DFT results

With DFT (PBEsol), we obtain for Sn$_3$Ta$_7$O$_{20}$ (#15) a compression modulus of 123 GPa.
With DFT (r2SCAN), we obtain for MgZnWO$_5$ (#12) a compression modulus of 56 GPa.